HISS+SOC predicts that LiZrNiIn (F-43m, cubic) has a computed band gap of 0.8 eV.